First-principles data

Calculations on Ga4Mn3O12Y (space group #204) with DD-RSH-CAM (remark: not the ground state) yield a computed band-gap energy of 5.9 eV. Calculations on La3P2 (space group #166) with HSE06 hybrid DFT yield a density of states N(E) averaged over approximately E_F ± 0.4 eV of 0.689 states/eV per atom. Calculations on a neutral Hf antisite on the Cu site in CuHf4Zn (space group #124) (relative to the pure elements, supercell of 24 atoms) with r2SCAN+D3(BJ) yield an E_f of 1.2 eV. With HSE06 hybrid DFT, we obtain for the (100) surface of CoNbGe2 (space group P4/nmm) (5.5 Å film) a work function φ of 4.5 eV.